First-principles data

formula & system & functional & remark & initial-state indium 1s core-electron binding energy minus its mean value in the film without defects [eV] & initial-state In 1s core-level binding energy shift relative to the same atom in the defect-free structure [eV] \\
\hline
underdense amorphous InGaZnO$_4$ of density 5.24 g/cm³ & In atom (bonded to 5 O; 2.87 Å from the defect) at interstitial H (charge -1; as a hydroxyl; nearest metals Zn at 2.4 Å, In at 2.7 Å, Zn at 2.8 Å, In at 2.9 Å and In at 2.9 Å) & r2SCAN & not checked against measurements; a learned potential made the glass; it may ionize in a larger cell; metals trap two of the electrons, and in HSE06 such forms are almost never as stable as charge +1; without the cell's charged background, about 0.2 eV higher per unit of positive charge; with the core hole its sign may differ & -0.19 & -0.08 \\